Computed values

We ran transition-state theory on r²SCAN+rVV10 on MoO2Cl2 adsorbed on a full inhibitor layer of thiophene (bound by thiophene → C4H3S* + ½ H2; 3.9 per nm²) on bare TiN(100) surface (1.78 nm² cell) (remark: not checked against measurements; its electronic state is in doubt; with estimated vibrations) and found that its Arrhenius activation energy for molecular desorption (400 °C) is 1.82 eV, its lg(A/s⁻¹) for desorption of the undissociated molecule, T = 400 °C is 19.1, its decadic logarithm of the molecular desorption rate constant in s⁻¹ at 250 °C is 1.6, its decadic logarithm of the molecular desorption rate constant in s⁻¹ at 400 °C is 5.5 and its decadic logarithm of the molecular desorption rate constant in s⁻¹ at 550 °C is 8.0.
We ran hybrid DFT (HSE06) on oxygen vacancy (V_O) in the vicinity of the Al2O3/GaN(0001) interface (4.7 Å into the amorphous Al2O3 from interface 2, the N face, (000-1), of GaN against Al2O3, at a site bonded to 3 Al) (remark: one site in one model; shallow levels aren't counted; includes a wider rearrangement of the stack; a lower structure may be missing) and found that its most stable defect charge state with the Fermi energy at the valence-band maximum of GaN is 2 e and its lowest-energy charge state with the Fermi level at the GaN CBM is 0.00 e.